{"formula": "otherwise H-passivated Ge(001)-2×1 surface", "case": "reaction GeH2* → Ge* + H2(g) (elimination from an adsorbed fragment; the group's H leaves with one of its own H atoms) bridging neighbouring atoms of two dimers in one row (Ge and Ge), 2.56 nm² supercell", "xc": "ωB97M-V//r2SCAN+rVV10", "remark": "not checked against measurements", "activation energy barrier (E_a) [eV]": 1.79, "reverse activation barrier measured from the adsorbed final state [eV]": 1.14}
{"formula": "a-Ta2O5 with 4.7 OH/nm²", "case": "reaction O-H* + O-AlCl2* → (O)2AlCl* + HCl (later ligand exchange; following O-H* + AlCl3 → O-AlCl2* + HCl; the grafted Al is bonded to one O and two OH of the surface), 1.27 nm² supercell", "xc": "r2SCAN+rVV10", "remark": "this method missed its lab check on barriers; one patch of a glass that a learned potential made", "activation energy barrier (E_a) [eV]": 1.11, "reverse activation barrier measured from the adsorbed final state [eV]": 0.00, "effective energy barrier including the desorption step (largest climb from any state to any later state) [eV]": 1.45}
{"formula": "Si(110) with H termination away from the reaction site", "case": "reaction GeH4(g) → GeH3* + H* (dissociative adsorption) at two top atoms that face each other across a trough (bare Si and bare Si), 1.25 nm² supercell", "xc": "RPBE//r2SCAN+rVV10", "remark": "r2SCAN+rVV10 missed its lab check on barriers; a barrierless path may exist; the saddle may be that of another motion", "activation energy from the adsorbed state [eV]": 0.00, "transition-state energy relative to the separated reactants [eV]": 0.25, "reverse barrier [eV]": 2.22, "maximum uphill energy along the reaction pathway, from any state to any later one [eV]": 0.25}
{"formula": "α-cristobalite SiO2(101) with 4.9 Q3 silanols (single Si-OH) per nm²", "case": "reaction O-H* + ReF6 → O-ReF5* + HF (first ligand exchange), 1.63 nm² supercell", "xc": "r2SCAN+rVV10", "remark": "this method missed its lab check on barriers", "activation energy from the adsorbed state [eV]": 0.58, "transition-state energy relative to the separated reactants [eV]": 0.20, "reverse activation barrier measured from the adsorbed final state [eV]": 0.53, "effective energy barrier including the desorption step (largest climb from any state to any later state) [eV]": 0.58}
{"formula": "bare InAs(110)", "case": "etch step CH3Cl(g) → CH3 (on 1 As) + Cl (on 1 In) (CH3Cl breaking its C-Cl bond), 1.57 nm² cell", "xc": "HSE06-D3(BJ)//r2SCAN+rVV10", "remark": "not checked against measurements", "activation energy from the adsorbed state [eV]": 0.68, "transition-state energy relative to the separated reactants [eV]": 0.09, "reverse barrier [eV]": 1.61}
{"formula": "bare Cu(111)", "case": "reaction Et* + H* → C2H6 (ligand's removal by adsorbed hydrogen; following C2H6 → Et* + H*), 0.88 nm² cell", "xc": "rev-vdW-DF2//r2SCAN+rVV10", "remark": "not checked against measurements", "activation energy barrier (E_a) [eV]": 0.53, "reverse activation barrier measured from the adsorbed final state [eV]": 1.47}
{"formula": "H/AlN(000-1)", "case": "reaction Mg(C5H5)2(g) + H* → MgC5H5* + C5H6(g) (exchange with a surface group; the molecule's C atom bonds to the surface group's H atom, and the rest of the molecule stays on the surface) at a surface N atom, H coverage of 3/4 monolayer, surface supercell of 1.00 nm²", "xc": "rev-vdW-DF2//r2SCAN+rVV10", "remark": "not checked against measurements; crowded by its periodic images", "activation energy from the adsorbed state [eV]": 1.26, "transition-state energy relative to the separated reactants [eV]": 0.36, "reverse activation barrier measured from the adsorbed final state [eV]": 1.01}
{"formula": "Si0.5Ge0.5(100), with OH on each dimer's Si and H on its Ge, on alternate sides of the row", "case": "etch step (*GeH)(*Si)2Si(OH) + HF(g) → (*GeH)(*Si)2SiF + H2O(g) (HF replacing OH), at the Si that starts bonded to O at 1.66, Si at 2.35, Si at 2.36 and Ge at 2.47 Å, whose 1.66 Å bond breaks, 1.22 nm² cell", "xc": "HSE06-D3(BJ)//r2SCAN+rVV10", "remark": "r2SCAN+rVV10 missed its lab check on barriers; one random arrangement of the alloy", "activation energy from the adsorbed state [eV]": 1.21, "transition-state energy relative to the separated reactants [eV]": 0.57, "E(TS) − E(adsorbed products) [eV]": 1.33}